Calculated properties

r2SCAN run on Y₂AuSn₂ in C2/m, #12, 197Au Mössbauer effect finished: electric quadrupole splitting at the gold nucleus = 0.78 mm/s, main component Vzz of the EFG tensor at Au = 7.21 ×10²¹ V/m², asymmetry parameter η of the Au EFG tensor = 0.31